Calculated properties

Within r2SCAN on HSE06 geometries, substitutional indium on the gallium site complexed with substitutional cadmium on the gallium site in hexagonal GaN (charge 0, spin 1/2, about Cs symmetry, nucleus: In with 4 N at 2.10 to 2.11 Å, part of the defect, 5.15 Å from the atom with the most spin) (remark: the isotropic part lacks core polarization) is found to have an A_iso(¹¹⁵In) of -83.9 MHz and a ¹¹⁵In anisotropic HF coupling A_aniso (A∥ = A_iso + 2A_aniso) of 5.28 MHz. Within DD-PBE0 on HSE06 geometries, substitutional zirconium on the indium site complexed with substitutional zinc on the indium site in cubic In2O3 (charge +1, spin 1/2, on the In site with 6 O at a mean 2.19 Å and the In site with 6 O at a mean 2.19 Å, about C1 symmetry, nucleus: In with 6 O at 2.15 to 2.19 Å, 2.17 Å from the atom with the most spin) (remark: the isotropic part lacks core polarization) is found to have an A_iso(¹¹⁵In) of -113 MHz and a ¹¹⁵In anisotropic HF coupling A_aniso (A∥ = A_iso + 2A_aniso) of -3.20 MHz. W on In's site next to Zn on Ga's site in InGaZnO4 in P2/m (Ga and Zn ordered in rows, charge +1, spin 1/2, on the In site with 6 O at a mean 2.19 Å, about C1 symmetry, nucleus: In with 6 O at 2.14 to 2.31 Å, 3.34 Å from the atom with the most spin, mean of 2 alike) was studied in r2SCAN on HSE06 geometries (remark: the isotropic part lacks core polarization), where its A_iso(¹¹⁵In) equals 441 MHz and its ¹¹⁵In anisotropic HF coupling A_aniso (A∥ = A_iso + 2A_aniso) equals 4.80 MHz.